First-principles data

When LiAg3Ni2O6 (C2/m) (temperature: 300) is calculated with r2SCAN+U, the largest eigenvalue of κ_lat (r2SCAN+U, phonon BTE, T = 300 K) is 32.96 W m⁻¹ K⁻¹, the directionally averaged isotopically pure lattice thermal conductivity κ_lat at room temperature from the Boltzmann transport equation with r²SCAN+U is 26.68 W m⁻¹ K⁻¹, the r2SCAN+U BTE 4ph share of heat-carrying phonon scattering at room temperature is 12.7 %, the MFP above which phonons contribute half of κ_L at room temperature from the Boltzmann transport equation with r²SCAN+U is 52.4 nm, the κ_L along a at room temperature (BTE, r2SCAN+U) is 23.10 W m⁻¹ K⁻¹ and the b-axis κ_L at room temperature from the phonon BTE with r2SCAN+U is 21.77 W m⁻¹ K⁻¹.
We ran r2SCAN+U on BaNiO2 (Cmcm) (temperature: 300) and found that its largest eigenvalue of κ_lat (r2SCAN+U, phonon BTE, T = 300 K) is 12.10 W m⁻¹ K⁻¹, its directionally averaged isotopically pure lattice thermal conductivity κ_lat at room temperature from the Boltzmann transport equation with r²SCAN+U is 6.09 W m⁻¹ K⁻¹, its r2SCAN+U BTE 4ph share of heat-carrying phonon scattering at room temperature is 14.7 %, its MFP above which phonons contribute half of κ_L at room temperature from the Boltzmann transport equation with r²SCAN+U is 8.9 nm, its κ_L along a at room temperature (BTE, r2SCAN+U) is 2.67 W m⁻¹ K⁻¹ and its b-axis κ_L at room temperature from the phonon BTE with r2SCAN+U is 2.73 W m⁻¹ K⁻¹.